Calculated properties

[PBEsol on HSE06 geometries] diamond cubic Si [#227], Pt at an interstitial site (Pt_i), charge +1, spin 1/2, about C2h symmetry, nucleus: Si with 4 Si at 2.32 to 2.58 Å and 1 Pt at 2.39 Å, with the most spin, mean of 2 alike (remark: probably depends on the cell's size): Voronoi spin population of the atom = 0.062 electrons
[PBEsol on HSE06 geometries] α-quartz SiO2, F-N pair (F_i–N_O), charge -1, spin 1/2, about C1 symmetry, nucleus: Si with 3 O at 1.62 to 1.63 Å and 1 N at 1.69 Å, 1.69 Å from the atom with the most spin: Voronoi spin population of the atom = 0.026 electrons
[DFT-HSE06] 4H-SiC, F-O pair (F_i–O_C), 4H polytype, charge 0, spin 1/2, on the quasi-cubic site of C, about Cs symmetry, nucleus: Si with 4 C at 1.89 to 1.90 Å, 3.3 Å from the atom with the most spin: Voronoi spin population of the atom = 0.020 electrons, site-projected net spin of s character (PAW sphere) = 0.010 electrons, p-projected spin magnetization within the atom's PAW sphere = 0.007 electrons, d-orbital spin population in the atom's PAW sphere = 0.001 electrons
[DD-PBE0 on HSE06 geometries] monoclinic HfO2 [P21/c], F on O's site next to a vacancy of O, charge -2, spin 1/2, on the O site with 4 Hf at a mean 2.20 Å and the O site with 3 Hf at a mean 2.08 Å, about C1 symmetry, nucleus: Hf with 6 O at 2.13 to 2.32 Å, 3.17 Å from the atom with the most spin: Voronoi spin population of the atom = 0.181 electrons